When the neutral point defect Au(i) in tetragonal Ca2AuZn4Si3 (P-4m2) (supercell size: 30 atoms) is calculated with vdW-DF3-opt1, the average DOS within approximately ±0.4 eV of the Fermi level is 0.235 states/eV per atom.
We ran PBEsol on tetragonal Ca2Co4Ge3P (P4mm) and found that its average DOS within approximately ±0.4 eV of the Fermi level is 0.598 states/eV per atom, its spin polarization around the Fermi energy is 6.18 % and its maximum site-projected spin moment is 0.216 μB.
We ran PBEsol on the point defect Fe(Mn) in monoclinic Mn2VPO7 (Cm) (1 of 8 replaced) (remark: doubtful: the cell isn't fully relaxed) and found that its ΔE_sub is 1.29 eV.
When tetragonal Ca4AuZn (P4/mmm) is calculated with r²SCAN, the average DOS within approximately ±0.4 eV of the Fermi level is 0.757 states/eV per atom.